Simulation summary

According to r2SCAN, Cu4Si [P213] has a bulk modulus K of 164 GPa. According to r2SCAN, Gd7ScSi6O24 [R3] has a bulk modulus K of 100 GPa. At the r2SCAN level, Ni4H3 [I4/mmm] shows a bulk modulus K of 212 GPa. According to r2SCAN, Ac2Te2O7 [Fd-3m] has a bulk modulus K of 139 GPa. According to r²SCAN+rVV10, Sr4Bi2ScAlO12 [P-1] has a bulk modulus K of 150 GPa. At the r2SCAN level, Mg3Sc4O6N2 [I4/mmm] shows a bulk modulus K of 179 GPa. According to r²SCAN+rVV10, CsPa3O2N4 [C2/m] has a bulk modulus K of 93 GPa. According to r2SCAN, NaSrPd4Si4 [Cmmm] has a bulk modulus K of 100 GPa. According to r²SCAN+U, Ca2Ti5O9 [P-1] has a bulk modulus K of 167 GPa. According to r2SCAN, LaPt3Al2 [P6/mmm] has a bulk modulus K of 159 GPa. At the r²SCAN+rVV10 level, Sn4As2Se [R-3m] shows a bulk modulus K of 54 GPa. According to PBEsol, CsSc9Se12 [P31m] has a bulk modulus K of 33 GPa. According to PBEsol, NaWO3 [Pm-3m] has a bulk modulus K of 226 GPa. At the PBEsol level, Sr2YS3 [I4/mmm] shows a bulk modulus K of 67 GPa. According to r2SCAN, TaNbO5 [Pnma] has a bulk modulus K of 114 GPa. According to r²SCAN+rVV10, InAl2N3 [Cmc2_1] has a bulk modulus K of 189 GPa. At the r²SCAN+rVV10 level, VO2F·H2O [P1] shows a bulk modulus K of 42 GPa. According to r2SCAN, ScTi8O6 [P-3m1] has a bulk modulus K of 193 GPa. At the r2SCAN level, BiZr8Te15 [Pm] shows a bulk modulus K of 21 GPa. According to r²SCAN+rVV10, Bi3InTe6 [R3m] has a bulk modulus K of 30 GPa. According to r²SCAN+rVV10, HfGeTe4 [Cmc2_1] has a bulk modulus K of 29 GPa. According to r²SCAN+rVV10, Cd2Sb4SiBr8 [P3m1] has a bulk modulus K of 15 GPa. At the r²SCAN+rVV10 level, MgIrAl2 [Fm-3m] shows a bulk modulus K of 154 GPa. According to r²SCAN+rVV10, CsPt3CdIn4 [P-4m2] has a bulk modulus K of 49 GPa.